formula & symmetry & method & result \\
\hline
MoNb2Ti & #225 & r2SCAN & nearest neighbours (Nb–Mo) 2.81 Å; nearest neighbours (Ti–Nb) 2.81 Å \\
As2NaO6Rb & #15 & r2SCAN & nearest neighbours (As–O) 1.63 Å; nearest neighbours (Na–O) 2.29 Å; nearest neighbours (Rb–O) 2.85 Å \\
CuMg11Y & #12 & r2SCAN & nearest neighbours (Mg–Cu) 2.79 Å; nearest neighbours (Mg–Mg) 2.84 Å; nearest neighbours (Y–Mg) 3.51 Å \\
BaCuS4Ta & #11 & r²SCAN+rVV10 & nearest neighbours (Ta–S) 2.25 Å; nearest neighbours (Cu–S) 2.27 Å; nearest neighbours (Ba–S) 3.13 Å \\
Cl6HgTl2Zr & #146 & r²SCAN+rVV10 & nearest neighbours (Zr–Cl) 2.47 Å; nearest neighbours (Tl–Cl) 3.14 Å; nearest neighbours (Tl–Hg) 3.45 Å \\
MnO3Sr & #186 & r²SCAN+U & nearest neighbours (Mn–O) 1.89 Å; nearest neighbours (Sr–O) 2.62 Å \\
FeMgNaO12S3 & #148 & r²SCAN+U & nearest neighbours (S–O) 1.45 Å; nearest neighbours (Fe–O) 1.96 Å; nearest neighbours (Mg–O) 2.02 Å; nearest neighbours (Na–O) 2.41 Å \\
TiVZn & P21/m & r2SCAN & nearest neighbours (V–V) 2.53 Å; nearest neighbours (Zn–Zn) 2.55 Å; nearest neighbours (Ti–V) 2.65 Å \\
Ca2InSbAs & P21/m & r²SCAN+rVV10 & nearest neighbours (In–As) 2.66 Å; nearest neighbours (Ca–As) 2.96 Å; nearest neighbours (In–Sb) 3.16 Å \\
Pd2Te3 & #167 & r²SCAN+rVV10 & nearest neighbours (Pd–Te) 2.70 Å \\
Au5Ca4Zn3 & #6 & r2SCAN & nearest neighbours (Au–Zn) 2.57 Å; nearest neighbours (Au–Au) 2.77 Å; nearest neighbours (Ca–Au) 3.04 Å \\
La4PdTe3 & #13 & r²SCAN+rVV10 & nearest neighbours (La–Pd) 2.93 Å; nearest neighbours (La–Te) 3.17 Å \\